Compound, Space group, System, Method, Remark, Result
Al1 Cu2 In1 Te4, "I-4, no. 82", "(100) surface, 9.1 Å film", DFT (PBEsol), -, VBM depth below vacuum 4.7 eV
Ge1 I2, "P6_3mc, no. 186", "2D slab, 2 layers", HSEsol, -, VBM depth below vacuum 6.3 eV
Zn2HfO4, Pbam, -, DFT (PBEsol), -, calculated energy band gap 2.6 eV
K2FeGeTe4, I-42m, "Sb substituting for Fe, 1 in 4", MS-PBEl, -, net spin magnetization integrated over the cell 11 Bohr magnetons; max. atomic spin moment m_s 3.323 Bohr magnetons
Cs2AgPbBr5Cl, I4mm, -, DFT (PBEsol), -, heat of formation -1.3 eV/atom
LaHS2, P21/m, "(100) surface, 15.6 Å film", hybrid DFT (HSE06), -, calculated energy band gap 3.7 eV
Cl6 Cs2 Ti1 Tl1, "R-3, no. 148", -, hybrid DFT (HSE06), doubtful, calculated widest band gap in the vicinity of the Fermi level 2.714 eV
laitakarite (Bi4Se3), "R-3m, no. 166", -, HSE06+D3(BJ), -, calculated energy of the lowest unoccupied state relative to the highest occupied state 0.000 eV
Co1 Ta5, "C2/m, no. 12", -, MACE-MPA-0 (machine-learned potential), -, lowest Γ-point phonon frequency excluding acoustic modes (imaginary reported as negative) 83.86 1/cm
Ag1 Cu2 P1 S4, "Pmn2_1, no. 31", "C replacing P, 12.5% C", hybrid DFT (HSE06), -, calculated energy of the lowest unoccupied state relative to the highest occupied state 0.000 eV
TeP2O6F2, P-3, -, rev-vdW-DF2, -, m_e* 1.15 m₀
Ni7 Zr2, "C2/m, no. 12", "(001) surface, 17.9 Å film", DFT (PBEsol), -, work function Φ 4.9 eV
Ag1 Sc1 Te2, "R3m, no. 160", "(11-20) surface, 6.3 Å film", DFT (r2SCAN), -, surface formation energy 0.4 J/m2
Hf1 Ti1 W14, "Cmmm, no. 65", "neutral W vacancy (site 3 of 6), 32-atom cell, from the pure elements", hybrid DFT (HSE06), doubtful: it includes the strain energy of another functional's geometry, E_form 3.5 eV
Hf3 N2 Sc1, "P-3m1, no. 164", "neutral H interstitial, 36-atom cell, from the pure elements", DFT-LDA, doubtful: it includes the strain energy of another functional's geometry, E_form -1.5 eV
Ag2 Mg4 Pd1 Sn1, "C2/m, no. 12", -, DFT (PBEsol), -, calculated energy band gap 0.0 eV
YScGe2, Pmc21, "(010) surface, 11.1 Å film", PET-OMAD-S (machine-learned potential), -, surface formation energy 1.5 J/m2
Al1 Ge1 N2 Ti4, "P-6m2, no. 187", -, DFT (PBEsol), -, single-crystal elastic constant C33 316.9 GPa; single-crystal elastic constant C44 136.7 GPa; VRH Poisson's ratio 0.229; isotropic aggregate V_P 7.926 km/s; aggregate shear-wave velocity V_S 4.700 km/s; θ_D from elastic constants 665.0 K
La2PdAl6, P-3m1, -, DFT-LDA, -, density of states within about 0.2 eV of the Fermi energy 0.600 states/eV per atom
chalcopyrite AgAlSe2, -, -, PET-OMat-S (machine-learned potential), -, heat of formation -0.6 eV/atom
Sc5 Se8, "C2/m, no. 12", "neutral Sc vacancy (site 3 of 3), 26-atom cell", TASK, "doubtful: the cell, or its vacuum, may be too small for this result", density of states within about 0.4 eV of the Fermi energy 0.427 states/eV per atom
As2 Ge3 P1, "C2/m, no. 12", -, HSE12s, -, calculated smallest valence-to-conduction band gap at the same k-point 1.102 eV; directionally averaged hole effective mass (harmonic mean) 0.306 m₀
Al4 As5 In4 Sb3, "Cm, no. 8", "Si replacing Al (site 1 of 4), 25% Si", WC, -, calculated energy of the lowest unoccupied state relative to the highest occupied state 0.000 eV
AgInSe2, Pna21, "(010) surface, 8.5 Å film", hybrid DFT (HSE06), -, avg. NN distance r_NN 2.555 Å; slab thickness d between the centres of the outermost atoms 7.322 Å; smallest interatomic separation 2.472 Å